Computed values

Compound; Symmetry; System; Functional; Remark; Lowest ω_opt(Γ) (< 0 if imaginary) [cm⁻¹]
NbMoSi₂C₄; P3m1, no. 156; -; MACE-MPA-0 (machine-learned potential); -; 75.14
VHg5Ag2; I4/mmm; -; PBEsol; -; 43.21
NiPtCo6; P4/nmm; -; EAM (force field); -; 64.65
carbon dioxide; Pnma, no. 62; -; rev-vdW-DF2; doubtful: the pseudopotential, basis or grid may have caused an error; 86.29
Ca₄SbAsBr₂; I-4m2, no. 119; -; PET-OMat-S (machine-learned potential); -; 32.36
C₃H₃IN₂O₃; P2₁/m, no. 11; under 4.5 GPa pressure; HSE06+D3(BJ); -; 54.49
PdOF₃; C2/m, no. 12; -; rVV10; -; -96.68
CsGeN; P4/nmm, no. 129; -; PET-MAD-S 1.6+D3(BJ) (machine-learned potential); -; 48.03